formula & symmetry & case & functional & remark & result \\
\hline
hexagonal ZrB₂ & #191 & AlB₂ structure, sheared on the (101̄0) plane in the [1̄21̄0] direction, all other stresses zero & r2SCAN & - & true shear stress τ at γ = 1.4% 3.64 GPa; true shear stress τ at γ = 3.5% 9.07 GPa; true shear stress τ at γ = 7% 17.9 GPa; true shear stress τ at γ = 10.5% 26.0 GPa; true shear stress τ at γ = 14% 32.7 GPa; true shear stress τ at γ = 17.5% 36.0 GPa \\
cubic Si & #227 & recoil event initiated on the silicon sublattice, primary knock-on atom with 4 bonds to Si, given 15.7 eV of kinetic energy along [-1 -0.32 -0.49], 54° from head-on with a bonded neighbor, aimed 0.6 Å wide of the Si atom 4.5 Å ahead, one 144-atom simulation at 0 K & RPBE on r²SCAN geometries & not checked against measurements & excess potential energy ΔE_pot over the pristine lattice at the trajectory's highest-energy snapshot 12.45 eV \\
the gas-phase dissociative ionization e⁻ + NbCl4(NHMe) → NbCl4 + NHMe⁺ (rearranged) + 2 e⁻ & - & - & ωB97M-V//ωB97X-D3(BJ) & not checked against measurements & minimum energy thermochemically required for the reaction at 0 K 8.45 eV \\
reaction Ru(acac)2(CO)2* → Ru(acac)(CO)2* + acac* on Ru(0001) precovered with 5.7 NH per nm² & - & 1.59 nm² cell, acac: acetylacetonate & RPBE//rev-vdW-DF2 & DFT didn't follow the whole path; the reactant is unbound in this method, so this means little & intrinsic activation energy of the surface step, from the adsorbed reactant 0.57 eV \\